Calculated properties

- N on O's site near the interface of amorphous Al2O3 on amorphous InGaZnO4, 2.6 Å into the amorphous Al2O3 from interface 2, at a site bonded to 2 Al: HISS (remark: one site in one model; the same calculation in HSE06 missed its lab check) thermodynamic transition level ε(0/-1) relative to the valence band maximum of amorphous InGaZnO₄ 3.37 eV
- interstitial O near the a-SiO₂/a-InGaZnO₄ interface (model 2), within the a-InGaZnO₄ film, 4.0 Å away from interface no. 2, (2 In, 1 Zn)-coordinated at net charge +1, (2 In, 1 Zn)-coordinated at net charge -2: r2SCAN (remark: one site in one model; the glass itself may hold the carrier; the defect moves or rebonds away from this site; the same calculation in HSE06 missed its lab check) thermodynamic transition level ε(+1/0) relative to the valence band maximum of amorphous InGaZnO₄ 0.26 eV
- interstitial O near the a-HfO₂/a-InGaZnO₄ interface, 5.9 Å from interface 2 on the amorphous InGaZnO₄ side, bonds to 1 In, 1 O, 1 Zn in charge state 0 and to 1 Ga, 1 In, 1 Zn in charge state -2: TASK (remark: one site in one model; a metastable level in HSE06; its depth differs with its charge; the same calculation in HSE06 missed its lab check) thermodynamic transition level ε(0/-1) relative to the valence band maximum of amorphous InGaZnO₄ 1.06 eV